GaP, hydrogen–nitrogen complex (H$_{\mathrm{i}}$–N$_{\mathrm{P}}$), charge 0, spin 1/2, about C3v symmetry, nucleus: Ga with 1 H at 2.12 Å and 3 P at 2.33 Å, with the most spin
functional: PBEsol on HSE06 geometries
net spin on the atom (in its Voronoi cell): 0.269 electrons

MgO, scandium–scandium complex (ScMg–ScMg), charge 0, spin 1, about D2h symmetry, nucleus: Sc with 6 O at 2.17 to 2.25 Å, part of the defect and with the most spin, mean of 2 alike
functional: PBEsol on HSE06 geometries
net spin on the atom (in its Voronoi cell): 0.717 electrons

GaAs, substitutional palladium impurity at the gallium site (PdGa), charge 0, spin 3/2, about Td symmetry, nucleus: Ga with 4 As at 2.45 to 2.46 Å, 3.99 Å from the atom with the most spin, mean of 12 alike
functional: DD-PBE0 on HSE06 geometries
remark: the ground state is unsure
net spin on the atom (in its Voronoi cell): 0.024 electrons

C (Fd-3m), substitutional platinum atom (PtC), charge +1, spin 1/2, about C3v symmetry, nucleus: Pt with 7 C at 1.86 to 2.52 Å, part of the defect, 1.86 Å from the atom with the most spin
functional: r²SCAN on HSE06 geometries
net spin on the atom (in its Voronoi cell): 0.225 electrons

wurtzite AlN (P63mc), Ta on Al's site, charge 0, spin 1, about C3v symmetry, nucleus: Al with 4 N at 1.87 to 1.91 Å, 3.31 Å from the atom with the most spin, mean of 3 alike
functional: HSE
net spin on the atom (in its Voronoi cell): 0.013 electrons
net s spin on the atom (in its PAW sphere): 0.002 electrons
net p spin on the atom (in its PAW sphere): 0.004 electrons
net d spin on the atom (in its PAW sphere): 0.002 electrons

BN (F-43m), boron antisite on the nitrogen site (BN), charge +3, spin 1/2, about C1 symmetry, nucleus: B with 3 N at 1.48 to 1.60 Å and 1 B at 1.67 Å, 1.67 Å from the atom with the most spin
functional: r²SCAN on HSE06 geometries
remark: this charge is never the stable one
net spin on the atom (in its Voronoi cell): 0.125 electrons

4H-SiC (P63mc), P on Si's site next to vanadium (V, which isn't a vacancy) on Si's site, 4H polytype, charge +1, spin 1/2, on the quasi-cubic site of Si and the quasi-cubic site of Si, about C1 symmetry, nucleus: Si with 4 C at 1.87 to 1.89 Å, 3.1 Å from the atom with the most spin
functional: PBEsol on HSE06 geometries
net spin on the atom (in its Voronoi cell): 0.012 electrons

GaN, iron–fluorine complex (FeGa–FN), charge +2, spin 5/2, about Cs symmetry, nucleus: Fe with 3 N at 1.91 to 1.92 Å and 1 F at 2.10 Å, part of the defect and with the most spin
functional: PBEsol on HSE06 geometries
net spin on the atom (in its Voronoi cell): 3.833 electrons

monoclinic ZrO2 (P21/c), Pt on Zr's site, charge +2, spin 1, about C1 symmetry, nucleus: Zr with 7 O at 2.05 to 2.28 Å, 3.72 Å from the atom with the most spin
functional: DD-PBE0 on HSE06 geometries
remark: a lower, rearranged state exists
net spin on the atom (in its Voronoi cell): 0.001 electrons

ordered Hf$_{0.5}$Zr$_{0.5}$O$_2$ (Pc), scandium–aluminum complex (ScHf–AlZr), polar orthorhombic phase, Hf and Zr in alternate (001) planes, charge -1, spin 1/2, about C1 symmetry, nucleus: Sc with 7 O at 2.04 to 2.41 Å, part of the defect, 2.41 Å from the atom with the most spin
functional: PBEsol on HSE06 geometries
remark: this charge is never the stable one
net spin on the atom (in its Voronoi cell): -0.005 electrons

monoclinic HfO$_2$, tantalum–magnesium complex (TaHf–MgHf), charge 0, spin 1/2, about C1 symmetry, nucleus: Ta with 7 O at 1.88 to 2.27 Å, part of the defect, 3.72 Å from the atom with the most spin
functional: r²SCAN on HSE06 geometries
remark: this charge is never the stable one
net spin on the atom (in its Voronoi cell): -0.001 electrons

InP, indium antisite on the phosphorus site (InP), charge 0, spin 1, about C3v symmetry, nucleus: In with 4 P at 2.54 to 2.56 Å, 6.56 Å from the atom with the most spin, mean of 3 alike
functional: r²SCAN on HSE06 geometries
net spin on the atom (in its Voronoi cell): 0.007 electrons

Ge, substitutional gold atom (AuGe), at the measured lattice, charge -2, spin 1/2, about Cs symmetry, nucleus: Ge with 4 Ge at 2.45 to 2.46 Å, 2.45 Å from the atom with the most spin, mean of 2 alike
functional: PBEsol on HSE06 geometries
remark: not a gapped ground state in this method; sensitive to the k-mesh
net spin on the atom (in its Voronoi cell): 0.023 electrons

alpha-quartz SiO2 (P3221), Hf on Si's site next to S on O's site, charge +1, spin 1/2, about C1 symmetry, nucleus: Si with 3 O at 1.60 Å and 1 S at 2.13 Å, 2.13 Å from the atom with the most spin
functional: r²SCAN on HSE06 geometries
net spin on the atom (in its Voronoi cell): 0.004 electrons

hexagonal La$_2$O$_3$, vacancy–hafnium complex (VLa–HfLa), charge +1, spin 1/2, about C1 symmetry, nucleus: La with 7 O at 2.28 to 2.80 Å, 4.0 Å from the atom with the most spin
functional: DD-PBE0 on HSE06 geometries
remark: a lower, rearranged state exists
net spin on the atom (in its Voronoi cell): -0.001 electrons

anatase TiO2 (I41/amd), F on O's site next to Mg on Ti's site, charge 0, spin 1/2, about C2v symmetry, nucleus: F with 1 Mg at 2.08 Å and 2 Ti at 2.08 Å, part of the defect, 4.25 Å from the atom with the most spin
functional: r²SCAN on HSE06 geometries
remark: this charge is never the stable one
net spin on the atom (in its Voronoi cell): 0.000 electrons